{"formula": "monoclinic La₂PdScO₆", "sg": "No. 12", "xc": "DFT-r2SCAN", "magnitude of the Sc quadrupole coupling constant [MHz]": 8.90, "maximum scandium nuclear quadrupole resonance (NQR) frequency [MHz]": 1.73}
{"formula": "tetragonal HfZr₃Cu₂", "sg": "No. 123", "xc": "DFT-r2SCAN", "magnitude of the Cu quadrupole coupling constant [MHz]": 6.32, "maximum copper nuclear quadrupole resonance (NQR) frequency [MHz]": 3.16}
{"formula": "tetragonal ScZr₂AlC", "sg": "No. 123", "xc": "DFT-r2SCAN", "magnitude of the Zr quadrupole coupling constant [MHz]": 106, "maximum zirconium nuclear quadrupole resonance (NQR) frequency [MHz]": 31.7, "Al-site Vzz [×10²¹ V/m²]": -0.13, "asymmetry parameter of the electric field gradient at Al": 0.00, "magnitude of the Al quadrupole coupling constant [MHz]": 0.466, "maximum aluminum nuclear quadrupole resonance (NQR) frequency [MHz]": 0.140}
{"formula": "BaNiSb2", "sg": "Cmcm", "xc": "r2SCAN+rVV10", "magnitude of the Ni quadrupole coupling constant [MHz]": 5.22, "maximum nickel nuclear quadrupole resonance (NQR) frequency [MHz]": 2.61}
{"formula": "SrMg2WN4", "sg": "Pmn21", "xc": "DFT-r2SCAN", "magnitude of the Mg quadrupole coupling constant [MHz]": 4.55, "maximum magnesium nuclear quadrupole resonance (NQR) frequency [MHz]": 1.36, "W-site Vzz [×10²¹ V/m²]": -14.2, "asymmetry parameter of the electric field gradient at W": 0.48}
{"formula": "rhombohedral K₃Sc₃PaS₈", "sg": "No. 166", "xc": "r2SCAN+rVV10", "magnitude of the Sc quadrupole coupling constant [MHz]": 2.66, "maximum scandium nuclear quadrupole resonance (NQR) frequency [MHz]": 0.556}
{"formula": "trigonal Pb₂(BO₃)Br", "sg": "No. 150", "xc": "DFT-r2SCAN", "magnitude of the Br quadrupole coupling constant [MHz]": 6.38, "maximum bromine nuclear quadrupole resonance (NQR) frequency [MHz]": 3.19}
{"formula": "triclinic C₁₅H₁₃ClN₄O", "sg": "No. 2", "xc": "r2SCAN+rVV10", "magnitude of the Cl quadrupole coupling constant [MHz]": 68.1, "maximum chlorine nuclear quadrupole resonance (NQR) frequency [MHz]": 34.1}
{"formula": "rhombohedral BaPtCl₆", "sg": "No. 166", "xc": "r2SCAN+rVV10", "magnitude of the Cl quadrupole coupling constant [MHz]": 54.0, "maximum chlorine nuclear quadrupole resonance (NQR) frequency [MHz]": 27.4}
{"formula": "orthorhombic SrMgNiZn₂", "sg": "No. 44", "xc": "DFT-r2SCAN", "magnitude of the Mg quadrupole coupling constant [MHz]": 2.83, "maximum magnesium nuclear quadrupole resonance (NQR) frequency [MHz]": 0.770, "Ni-site Vzz [×10²¹ V/m²]": 0.76, "asymmetry parameter of the electric field gradient at Ni": 0.09, "magnitude of the Ni quadrupole coupling constant [MHz]": 2.99, "maximum nickel nuclear quadrupole resonance (NQR) frequency [MHz]": 1.50}
{"formula": "hexagonal Mg₃Ga₂Al₃", "sg": "No. 194", "xc": "DFT-r2SCAN", "magnitude of the Al quadrupole coupling constant [MHz]": 2.72, "maximum aluminum nuclear quadrupole resonance (NQR) frequency [MHz]": 0.781}
{"formula": "CrMn5Co2", "sg": "I4/mmm", "xc": "DFT-r2SCAN", "magnitude of the Co quadrupole coupling constant [MHz]": 17.8, "maximum cobalt nuclear quadrupole resonance (NQR) frequency [MHz]": 3.70}